First-principles data

## GeSi2Ta2V [Cmmm]
HSE06 results
DOS near E_F (about ±0.2 eV): 0.391 states/eV per atom

## LaInGaSn [Pmmm]
HISS+SOC results
remark: doubtful
⟨v_F⟩: 6.565 10⁵ m/s

## CdPbS2 [R3m], at the lattice parameters of CdHgS2
PBEsol results
remark: without LO-TO splitting
highest optical phonon frequency at Γ: 339 cm^-1

## AgLa2Si3 [P-6m2]
PBEsol results
DOS near E_F (about ±0.2 eV): 0.623 states/eV per atom
Hill-averaged shear modulus G_H: 38.31 GPa
isotropic Young's modulus in the Voigt–Reuss–Hill (VRH) scheme: 100.1 GPa
stiffness matrix element C11: 134.1 GPa
stiffness matrix element C12: 84.55 GPa
stiffness matrix element C13: 57.05 GPa

## CNTa4 [P-3m1]
vdW-DF-C09 results
mean atomic volume: 13.4 Å³ per atom

## MgMoSe4 [C2/c]
rVV10 results
mean atomic volume: 25.1 Å³ per atom

## AsSSn2 [R-3m]
SCAN+rVV10 results
remark: doubtful
⟨v_F⟩: 6.979 10⁵ m/s

## Cr2Ta3 [I4/mmm], at the lattice parameters of Ta3Mo2
r2SCAN results
DOS near E_F (about ±0.2 eV): 1.294 states/eV per atom

## HfZnGa2 [P4/mmm]
LDA results
mean atomic volume: 15.4 Å³ per atom

## K4Na2AsSb [P-6m2]
HSE06 results
mean atomic volume: 35.2 Å³ per atom

## MgZnCdSe2Te [Cm]
PET-OMAD-S (machine-learned potential) results
Hill-averaged shear modulus G_H: 16.64 GPa
isotropic Young's modulus in the Voigt–Reuss–Hill (VRH) scheme: 44.66 GPa
maximum phonon frequency at Γ (simulation cell): 306.1 cm^-1
excess enthalpy over a mechanical mixture of P3m1 MgZn2Se2Te and P3m1 MgCd2Se2Te: -0.219 meV atom⁻¹
ν_H: 0.342
polycrystalline longitudinal sound velocity: 3.755 km/s

## BrClO2Sr2Zn [I4mm]
HSE06 results
remark: doubtful: it includes the strain energy of another functional's geometry
ΔH_f: -2.32 eV atom⁻¹